Calculated properties

Calculations on C14H22N2NiO4S4 (space group P-1) with r2SCAN+rVV10 yield a valence-band separation E_v1 − E_v2 of 0.09 eV.
With r2SCAN+rVV10, we obtain for C7H8O2S (space group P2_1/c) a valence-band separation E_v1 − E_v2 of 0.00 eV.